Calculated properties

Task: estimate the DFT-PBEsol result for AuIn2Sn2 [I4mm].
Answer: volume 23.9 Å³ per atom

Q: What does DFT-r2SCAN give for Cs2Sn2Cl3Br3 [Pmmm]?
A: The mean electron mass is 0.15 electron masses.

Task: estimate the r2SCAN+rVV10 result for Sn2Ge2SSe3 [Pm] (-1% biaxial strain in the (001) plane).
Answer: theoretical smallest direct gap 0.936 eV

Q: What does DFT-PBEsol give for ordered CdS0.5Se0.5 [P3m1] (+1.5% biaxial strain in the (11-20) plane)?
A: The volume is 26.6 Å³ per atom.

Q: What does MACE-MPA-0 (machine-learned potential) give for MgSiN2 [P3m1]?
A: The volume is 11.0 Å³ per atom.

Task: estimate the PET-OMat-S+D3(BJ) (machine-learned potential) result for the indium vanadium carbide InVC2 [P63mc].
Answer: lowest optical phonon at the zone centre (negative if imaginary) 47.37 cm⁻¹

Task: estimate the DFT-PBEsol result for TaNbO5 [Pm].
Answer: theoretical band gap 1.67 eV

Task: estimate the EAM (force field) result for FeCo2 intermetallic [I4/mmm].
Answer: volume 11.3 Å³ per atom

Q: What does PET-MAD-S 1.6 (machine-learned potential) give for Zr5SiN8 [I-4]?
A: The volume is 13.2 Å³ per atom.

Q: What does DFT-PBEsol give for Sr4As2O [I4/mmm]?
A: The volume is 26.9 Å³ per atom.

Q: What does HSE03 give for a 2D sheet of PbMnCl2I2 (+2.4% biaxial strain in its plane)?
A: The electron affinity is 3.26 eV.

Task: estimate the DFT-PBE result for RuRhCo2 intermetallic [Cm] (+2% biaxial strain in the (010) plane).
Answer: density of states within about 0.2 eV of the Fermi level 1.349 states/eV per atom, mean Fermi velocity 2.672 10⁵ m/s, spin polarisation near the Fermi level -3.03 %, largest spin moment on one atom 1.515 μB and mean in-plane stress, positive in tension 7.808 GPa

Task: estimate the DFT-PBEsol result for AlBN2 [P3m1].
Answer: shear modulus (Hill average) 141.6 GPa, Young's modulus (Hill average) 358.0 GPa, elastic constant C11 435.7 GPa, elastic constant C12 162.2 GPa and elastic constant C13 115.0 GPa

Task: estimate the PET-OMat-S (machine-learned potential) result for In2AlB3P6 [P-6] (remark: doubtful: it includes the strain energy of another functional's geometry).
Answer: energy of formation 0.23 eV per atom

Task: estimate the rSCAN result for CaH2O2 [P-3m1].
Answer: mean electron mass 0.49 electron masses

Task: estimate the PET-MAD-S 1.6 (machine-learned potential) result for In8P6AsSb [Cm].
Answer: energy of formation -0.34 eV per atom